Calculated properties

Calculations on Sr2CdI6 [C2/m, monoclinic] (on the lattice of Sr2MgI6) with r2SCAN+rVV10 yield a mean distance to the nearest neighbour of 3.123 Å and a mean distance from the Cd site to its 6 nearest neighbours of 3.044 Å.